DFT results

Compound	Symmetry	System	Method	Energy relative to the unstrained cell [meV/atom]	Mean in-plane stress, positive in tension [GPa]
Na2ZnSiS2Se2	Fmm2, #42	+2.4% biaxial strain in the (010) plane	SCAN+rVV10	8.119	2.246